AuPd in P6̄m2; EAM (force field); average volume per atom: 15.9 Å^3/atom
ordered Sn₀.₄Ge₀.₃Si₀.₃ in R3m; PBEsol+SOC (remark: doubtful: it includes the strain energy of another functional's geometry); heat of formation: 0.13 eV atom⁻¹
BrH₄ILiNaO₂ in Pm; DD-r2SCANH; theoretical smallest valence-to-conduction band gap at the same k-point: 6.589 eV
chalcopyrite CdSb₂Sn, -2.4% (100) biaxial strain; r²SCAN; lowest Γ-point phonon frequency excluding acoustic modes (imaginary reported as negative): 31.27 cm^-1
F₆IrPb in R3̄; GGA-PBEsol (remark: without LO-TO splitting); ω_max(Γ): 593 cm^-1
RbBaSrO6I in R3; r²SCAN; bulk modulus K: 49 GPa
BaF₆Ti in R3̄m, -1.2% strain applied along the [112̄0] axis; GGA-PBEsol; average electronic part of the relative permittivity: 2.703; long-wavelength index of refraction (isotropic average): 1.644
La₂Mg in P4/mmm; HSE; density of states within about 0.4 eV of the Fermi energy: 0.999 states/eV per atom
Co₃Ni₂Pt₃ in Fmmm; r²SCAN; magnetic moment per atom: 1.13 μB per atom
Ag₂BeS₄Si in I4̄2m; GGA-PBEsol; average electronic part of the relative permittivity: 6.808; long-wavelength index of refraction (isotropic average): 2.609; signed birefringence (n_ε − n_ω): 0.215
BBa₃O₃P in P6₃/mmc; G0W0+BSE; binding energy of the lowest Q = 0 exciton: 0.532 eV; BSE refractive index at 589 nm: 2.267
NaSeTeY in I2₁2₁2₁, +1.6% (001) biaxial strain; GGA-PBEsol; lowest Γ-point phonon frequency excluding acoustic modes (imaginary reported as negative): 46.38 cm^-1; average electronic part of the relative permittivity: 6.343; long-wavelength index of refraction (isotropic average): 2.518
F₅K₂Sc in P4/mmm; r2SCAN+D3(BJ)-ATM; heat of formation: -3.65 eV atom⁻¹
Zn4SSeTe2 in Pmm2; vdW-DF-C09; heat of formation: -0.33 eV atom⁻¹
BaMgIn3 in I-4m2, +1% biaxial strain in the (001) plane, other dimensions held; SevenNet-0 (machine-learned potential) (remark: without LO-TO splitting); ω_max(Γ): 163 cm^-1
KAgPbF6 in P312; GGA-PBEsol; lowest Γ-point phonon frequency excluding acoustic modes (imaginary reported as negative): 31.58 cm^-1